According to HSE06 on r2SCAN geometries, a Zn atom (bonded to 4 O; 3.32 Å from the defect) at an O vacancy holding one H (charge +1; as H on metal; the missing O was bonded to 2 Ga and 2 Zn; nearest metals Ga at 1.8 Å, Ga at 1.9 Å, Zn at 2.6 Å, Zn at 3.3 Å and Zn at 3.6 Å) in amorphous InGaZnO4 with a low mass density of 5.24 g cm⁻³ (remark: such values missed their lab check; a learned potential made the glass; the sign means little, as η is near 1) has a quadrupole coupling C_Q of ⁶⁷Zn of 39.4 MHz.
At the transition-state theory on ωB97M-V//r2SCAN+rVV10 level, the reaction Mo(cht)(CO)3 → Mo(cht)(CO)2* + CO (Mo(cht)(CO)3 = tricarbonyl(cycloheptatriene)molybdenum) on amorphous Si3N4 with 4.3 NH2 and 4.3 NH per 100 Å² of surface (supercell area 1.16 nm², p_gas = 10 Pa) (remark: r2SCAN+rVV10 missed its lab check on sticking probabilities; its edge-sharing tetrahedra may be unusually reactive; one patch of a glass that a learned potential made; the slab has a lower form) shows a log10 of the net rate per site in s⁻¹, ignoring competing reactions (150 °C) of -8.9, a log10 of the net rate per site in s⁻¹, ignoring competing reactions (250 °C) of -7.6, a log10 of the net rate per site in s⁻¹, ignoring competing reactions (350 °C) of -6.6 and a log10 of the net rate per site in s⁻¹, ignoring competing reactions (450 °C) of -5.9.
At the DFT (r2SCAN) level, H at an interstitial site in amorphous In-Ga-Zn oxide (In:Ga:Zn = 3:1:2 at. ratio) (charge state -1, H forms a hydroxyl on an O with two Zn neighbours (1.89, 1.97 Å), nearest other O 2.3 Å from H) (remark: a learned potential made the glass; this method's wavenumbers just missed their lab check) shows a harmonic O-H stretch wavenumber of 3706 cm-1, a O-H bond length of 0.968 Å and a Bader charge of H of 0.60 e.
At the B2GP-PLYP-D3(BJ)//ωB97X-D3(BJ) level, the HfF2(OH)⁻ + OH channel of dissociative attachment to HfF2(OH)2 in the gas phase (remark: not checked against measurements) shows a thermochemical threshold energy at 0 K of 4.81 eV.
At the PBE0-D3(BJ)/SMD//B3LYP-D4 with 12 explicit outer waters level, the reaction [Mn(H2O)6]²⁺ + C2H8N2 ⇌ [Mn(C2H8N2)(H2O)4]²⁺ + 2 H2O in aqueous solution (ligand, in any protonation state: ethylenediamine) (remark: the same calculation in ωB97M-V/SMD missed its lab check; the method's mean absolute error on like measurements is 2.2 log units; a structure keeps a stray imaginary mode) shows a log10 of the binding constant at 25 °C of 7.6.
According to optB88-vdW on rev-vdW-DF2 geometries, an ordered monolayer of the phosphonic acid C4H11O3P (R-PO(OH)2 → RPO3H* + ½ H2, R = butyl) on clean W(110) (1-molecule cell, 4.72 molecules/nm²) (remark: this kind of calculation missed its lab check; such changes were mostly too negative; noisy by about 0.05 eV) has a change in work function on coating of -3.13 eV.
At the LAK on r2SCAN geometries level, an O atom (bonded to 1 In, 1 Ga and 1 Zn at 1.96 to 2.14 Å) in amorphous In-Ga-Zn oxide (In:Ga:Zn = 1:1:2) (defect-free, quenched sample 3) (remark: such values missed their lab check; a learned potential made the glass) shows a quadrupole coupling C_Q of ¹⁷O of 4.26 MHz.
According to ωB97M-V without VV10//ωB97X-D3(BJ), gaseous GeH2(NH2)2 (name: diaminogermane) (remark: not checked against measurements) has a mean static electronic polarizability of 7.60 Å³.